Simulation summary

Calculations on a (110) slab of Heusler LuCu₂In (space group Fm3̄m, no. 225) (4.6 Å thick) with PET-OMat-S (machine-learned potential) yield a surface energy of 1.12 J/m^2.

Calculations on a (100) slab of NiAg₂Cu₃ (space group C2/m, no. 12) (11.9 Å thick) with PET-OMat-S (machine-learned potential) yield a surface energy of 1.22 J/m^2.

With DFT (PBE), we obtain for a (010) slab of ScNbSi₄ (space group Amm2, no. 38) (3.6 Å thick) a surface energy of 1.77 J/m^2.

Calculations on a (110) slab of InLiO (space group P4/mmm, no. 123) (6.4 Å thick) with DFT (PBE) yield a surface energy of 0.40 J/m^2.

With DFT (PBE), we obtain for a (100) slab of In₂Al₅ (space group C2/m, no. 12) (8.9 Å thick) (remark: doubtful: it includes the strain energy of another functional's geometry) a surface energy of 0.77 J/m^2.

With DFT (PBEsol), we obtain for a (112̄0) slab of HfN (space group P6₃mc, no. 186) (5.2 Å thick) a surface energy of 1.40 J/m^2.

With PBE+D4, we obtain for a (001) slab of Li₄NH (space group I4₁/a, no. 88) (9.8 Å thick) a surface energy of 0.91 J/m^2.

With DFT (PBEsol), we obtain for a (101̄0) slab of CoAl (space group R3̄m, no. 166) (5.4 Å thick) a surface energy of 1.96 J/m^2.

In experiments on the (110) surface of InAs (F-43m), the surface energy is 0.43 J/m² (single crystal, (110) face, indentation). With PET-MAD-S 1.6 (machine-learned potential), we obtain for the (110) surface of zinc-blende InAs (space group F-43m) (6.6 Å film) a surface energy of 0.62 J/m^2.

Calculations on a (100) slab of Al₃P₂As (space group I4̄m2, no. 119) (7.9 Å thick) with DFT (PBEsol) (remark: doubtful: it includes the strain energy of another functional's geometry) yield a surface energy of 0.91 J/m^2.

In the lab, Au (Fm-3m) shows a mean surface energy of 1.4 J/m² (solid-vapor). With DFT (PBE), we obtain for the (111) surface of Au (space group Fm-3m) (4.7 Å film) a surface energy of 0.71 J/m^2.

With rev-vdW-DF2, we obtain for a (010) slab of Ba₂LaSbO₆ (space group C2/m, no. 12) (12.1 Å thick) (remark: doubtful: it includes the strain energy of another functional's geometry) a surface energy of 1.43 J/m^2.

With DFT (PBE), we obtain for the (010) surface of ZrTiSi4 (space group Amm2) (3.6 Å film) (remark: doubtful: it includes the strain energy of another functional's geometry) a surface energy of 2.03 J/m^2.

Calculations on a (010) slab of Ta₂O₅ (space group Pmmn, no. 59) (6.6 Å thick) with MACE-MPA-0 (machine-learned potential) (remark: doubtful) yield a surface energy of 0.70 J/m^2.

With WC, we obtain for a (100) slab of Ta₅Nb (space group P2/m, no. 10) (11.3 Å thick) (remark: doubtful: it includes the strain energy of another functional's geometry) a surface energy of 2.88 J/m^2.

Calculations on a (0001) slab of Nb₃Te₄ (space group P6₃/m, no. 176) (9.1 Å thick) with optB88-vdW (remark: doubtful: it includes the strain energy of another functional's geometry) yield a surface energy of 0.95 J/m^2.

As measured, ZrO2 (monoclinic, P21/c) has a mean surface energy of 2.9 J/m² (surface enthalpy, hydrated surface, averaged over facets, calorimetry on nanoparticles). Calculations on a (001) slab of m-ZrO₂ (5.2 Å thick) with DFT-LDA (remark: doubtful: it includes the strain energy of another functional's geometry) yield a surface energy of 1.60 J/m^2.

Calculations on a (0001) slab of ilmenite-type MgSnO₃ (space group R3̄, no. 148) (9.5 Å thick) with rigid-ion Morse (force field) yield a surface energy of 0.99 J/m^2.

Calculations on the (110) surface of Ru2Co3Si5 (space group P4/mmm) (6.1 Å film) with DFT (PBE) (remark: doubtful: it includes the strain energy of another functional's geometry) yield a surface energy of 1.17 J/m^2.

Calculations on a (001) slab of galena (PbS) (space group Fm3̄m, no. 225) (5.9 Å thick) with vdW-DF-C09 (remark: doubtful: it includes the strain energy of another functional's geometry) yield a surface energy of 0.38 J/m^2.

With SevenNet-0 (machine-learned potential), we obtain for a (100) slab of Ag₂CuSn (space group Pmn2₁, no. 31) (9.2 Å thick) a surface energy of 0.61 J/m^2.

Calculations on a (010) slab of PtPd₃Ni₂Si₃ (space group Amm2, no. 38) (15.8 Å thick) with SevenNet-l3i5 (machine-learned potential) yield a surface energy of 1.55 J/m^2.

Calculations on a (110) slab of cubic AlSb (17.4 Å thick) with WC (remark: doubtful: it includes the strain energy of another functional's geometry) yield a surface energy of 0.64 J/m^2.

With PET-MAD-S 1.6 (machine-learned potential), we obtain for a (112̄0) slab of theta-TaN (5.9 Å thick) a surface energy of 3.31 J/m^2.

Calculations on the (001) surface of NaBH4 (space group P42/nmc) (14.5 Å film) with PBEsol+D3(BJ) yield a surface energy of 0.32 J/m^2.

With DFT-LDA, we obtain for a (010) slab of GeSiP₂ (space group Cm, no. 8) (5.2 Å thick) (remark: doubtful: it includes the strain energy of another functional's geometry) a surface energy of 1.17 J/m^2.

Calculations on a (112̄0) slab of NiCo₂Ge₂ (space group P3m1, no. 156) (7.7 Å thick) with PW91 (remark: doubtful: it includes the strain energy of another functional's geometry) yield a surface energy of 1.51 J/m^2.

Calculations on a (110) slab of W₃Ge₂Si₄ (space group C2/m, no. 12) (7.6 Å thick) with SevenNet-l3i5 (machine-learned potential) yield a surface energy of 1.93 J/m^2.

Calculations on a (110) slab of MoB₄ (space group Immm, no. 71) (10.2 Å thick) with rev-vdW-DF2 (remark: doubtful: it includes the strain energy of another functional's geometry) yield a surface energy of 2.31 J/m^2.

With PET-OMat-S (machine-learned potential), we obtain for the (0001) surface of In2S3 (space group R-3c) (5.9 Å film) a surface energy of 0.22 J/m^2.

In the lab, the (001) surface of KCl (Fm-3m) shows a surface energy of 0.11 J/m² (single crystal, (001) face, 298 K, in air, cleavage). With PET-OMat-S (machine-learned potential), we obtain for the (001) surface of rock-salt KCl (space group Fm-3m) (6.2 Å film) a surface energy of 0.12 J/m^2.

Calculations on a (110) slab of thortveitite-type Y₂Si₂O₇ (16.1 Å thick) with MACE-MPA-0 (machine-learned potential) yield a surface energy of 1.01 J/m^2.